{"compound": "CuAgF₆", "space_group": "P312", "method": "vdW-DF2", "volume [Å³ per atom]": 13}
{"compound": "CH₄N₂Se", "space_group": "P2₁2₁2", "system": "pressure: 2 GPa", "method": "N12", "electron effective mass [electron masses]": 1.27}
{"compound": "CoAu5", "space_group": "P4/mmm", "system": "+1.5% biaxial strain in the (001) plane, other dimensions held", "method": "DFT (PBEsol)", "magnetic moment [μB per atom]": 0.3}
{"compound": "Sr2CuSb", "space_group": "Fm-3m", "method": "WC", "lowest optical phonon at the zone centre (negative if imaginary) [cm⁻¹]": 61.07}
{"compound": "CO₂-III", "space_group": "Cmce", "system": "under uniaxial strain of +2.4% in the [100] direction", "method": "HSE06+D3", "remark": "doubtful: two programs disagree under rev-vdW-DF2", "lattice constant b [Å]": 4.942}
{"compound": "Nb₄TiC₄", "space_group": "I4/m", "system": "under uniaxial strain of -2% in the [110] direction", "method": "PET-MAD-S 1.6 (machine-learned potential)", "volume [Å³ per atom]": 12}
{"compound": "CdRb₂CsF₅", "space_group": "Immm", "system": "(100) in-plane biaxial strain of -2.25%", "method": "hybrid DFT (HSE06)", "lattice constant a [Å]": 4.499, "lattice constant b [Å]": 6.469, "lattice constant c [Å]": 12.89, "density [g/cm³]": 4.525, "mean distance to the nearest neighbour [Å]": 2.443, "shortest distance from Rb to its first shell of neighbours [Å]": 2.685}
{"compound": "Cu₂LuLaO₄", "space_group": "P-3m1", "method": "SevenNet-l3i5 (machine-learned potential)", "bulk modulus [GPa]": 106}